First-principles data

ordered Mg0.5Zn0.5O [R3m] was studied in MACE-MPA-0 (machine-learned potential), where its average volume per atom equals 12.3 Å^3/atom.

Within MACE-MPA-0 (machine-learned potential), Mo2 W5 [C2/m] (-1.6% isotropic strain within the (010) plane) is found to have an average volume per atom of 15.7 Å^3/atom.